Ta3GeN (space group Cmcm), neutral antisite Ge on the N sublattice, 30-atom host supercell by HSE06 -> electronic DOS in a window of about ±0.4 eV centered on the Fermi energy 0.336 states/eV per atom
ScSb5Se6Te3 (space group Cm), 2D slab, 2-layer slab by HISS -> calculated minimum direct band gap 0.702 eV
MgCu6Zn6 (space group P6/mmm), neutral Zn monovacancy (6-fold site), 39-atom supercell, referenced to the pure elements by PBEsol -> defect formation enthalpy ΔHf 1.2 eV
ordered HfS0.75Se0.75Te0.5 (space group Cm) by r2SCAN+D3(BJ) -> lattice parameter a 26.08 Å, cell parameter along the b axis 3.752 Å, unit-cell edge length c 6.501 Å
BaTaRhO6 (space group P312), (11-20) surface, 5.3 Å film by r²SCAN -> maximum atom-resolved spin moment 0.000 μ_B
(0 0 1)-oriented V4CuTe8 surface (space group F-43m), 5.4-Å-thick slab by HSE06 -> net magnetization 0.4 μB per atom
HfAlC2 (space group P4/mmm), neutral antisite Al on the Hf sublattice, 32-atom supercell, referenced to the pure elements by HSE06 (remark: doubtful: it includes the strain energy of another functional's geometry) -> defect formation enthalpy ΔHf 2.9 eV
Mg2PtAl (space group P63/mmc) by HSE12 -> electronic DOS in a window of about ±0.2 eV centered on the Fermi energy 0.231 states/eV per atom
SnZnCrSe4 (space group Imma), substitutional Sb impurity at the Sn site, on 1 of 4 sublattice sites by HSE06 (remark: doubtful: the cells may be in different spin or electronic states, so their differences needn't come from the stated change) -> electronic DOS in a window of about ±0.4 eV centered on the Fermi energy 0.188 states/eV per atom, spin polarisation of the electronic states near the Fermi level 43.09 %, net magnetic moment of the simulation cell (spin only) 13.16 μ_B, maximum atom-resolved spin moment 3.430 μ_B
(0 1 0)-oriented ordered Mg0.2Cd0.8Se0.4Te0.6 surface (space group Cm), 8.9-Å-thick slab by HSE06 -> ionization energy 6.1 eV
NaLi3NpO5 (space group Cm) by HSE06 -> calculated bandgap 3.9 eV
PtPd4Cu3 (space group Pmma), neutral antisite Pd on the Pt sublattice, 32-atom supercell, referenced to the pure elements by r²SCAN -> defect formation enthalpy ΔHf 0.1 eV
K5PdO2I (space group P4/mmm), Sr substituting for K (14-fold site), 1 in 20 by r²SCAN -> calculated maximum gap around the Fermi energy 0.729 eV, calculated gap between the highest occupied and lowest unoccupied levels 0.000 eV
Mg4Sc5Ni (space group P4/mmm), substitutional Cd impurity at the Mg site (site 1 of 2), 25% Cd substitution by MS-B86bl -> electronic DOS in a window of about ±0.4 eV centered on the Fermi energy 0.875 states/eV per atom
TaW3Mo4 (space group Immm), (010) surface, 11.2 Å film by PBEsol -> E_vac − EF 4.7 eV
Tl2ZrBr6 (space group C2/m), Zn substituting for Tl, 1 in 8 by r2SCAN+rVV10 -> net magnetic moment of the simulation cell (spin only) 1 μ_B, maximum atom-resolved spin moment 0.515 μ_B